Compound; System; Theory; Density of electronic states g(E) within roughly 0.2 eV on either side of the Fermi level [states/eV per atom]
Sr4Ca3; (110)-oriented slab, film thickness ~10 Å, {110}-oriented with respect to the parent cubic axes; r²SCAN; 1.389